Computed values

AM05 gives Sc-site Ti in Mg₂ScPd in Cmcm, no. 63 (1 out of 6) (remark: doubtful: it includes the strain energy of another functional's geometry) a ΔE_sub of 1.09 eV. DFT-PBEsol predicts that the (100) face of Sr₂HgAsSb in Cmc2₁, no. 36 (9.2 Å thick) has a valence band maximum below the vacuum level of 3.93 eV. PBEsol+DMFT gives Mn-site Cu in MnBiVO₅ in P1, no. 1 (1 out of 4) a largest lasting magnetic moment of any d shell in the paramagnetic regime of 4.818 Bohr magnetons and an instantaneous d-shell moment (maximum over sites) of 4.837 Bohr magnetons. PET-MAD-S 1.6 (machine-learned potential) predicts that a neutral missing Pb atom (site 1 of 4) in Pb₆CdSnS₈ in P2/m, no. 10 (supercell size: 32 atoms, reference: pure elements) has a formation energy of 1.24 eV. PBEsol+DMFT gives Cs₂Ni₃S₄ in Fmmm, no. 69 a largest lasting magnetic moment of any d shell in the paramagnetic regime of 0.020 Bohr magnetons and an instantaneous d-shell moment (maximum over sites) of 0.920 Bohr magnetons. rVV10 predicts that a nanosheet of Sn₂HfF₈ in C2/m, no. 12 (2 layers thick) has a valence band maximum below the vacuum level of 6.61 eV. DFT-PBEsol predicts that MnFe₃ in P6₃/mmc, no. 194 (remark: doubtful) has a speed of sound (shear waves, polycrystal) of 4.484 km s⁻¹ and a Debye temperature derived from elastic moduli of 683.7 K. DFT-HSE06 predicts that Hf₆Ga₂N in Fm3̄m, no. 225 has a near-Fermi-level density of states (DOS, window half-width ≈ 0.4 eV) of 0.582 states/eV per atom.